Simulation summary

dimerized (100) surface of Si₀.₅Ge₀.₅ with (2×1) periodicity and one hydrogen atom adsorbed on each dimer atom, Sn atom (in C6H18N3Sn; bonded to 3 N, and to Si of the surface) of the adsorbed product of the step Si-H* + Sn(NMe2)4 → Si-Sn(NMe2)3* + HNMe2, adsorbate coverage of 0.82 per nm² by r²SCAN+rVV10 (remark: one random arrangement of the alloy; the product may have lower forms) => shortest Sn–N bond length 2.03 angstrom, largest bond length d(Sn–N) 2.05 angstrom, Sn(adsorbate)-Si(surface) bond distance 2.59 angstrom, z − z(top heavy atom of the adsorbate-free surface) 2.4 angstrom